With DFT (r2SCAN), we obtain for O at the Σ27 (115)[1-10] symmetric tilt grain boundary in fcc Cu (interstitial, 1.0 solute atoms per nm²) (remark: may depend on the cell's size) a min. O-Cu interatomic distance, d_min of 1.95 angstrom, a q_Bader(O solute) of -1.13 e and an additional expansion perpendicular to the boundary plane vs. the clean boundary of 0.08 angstrom.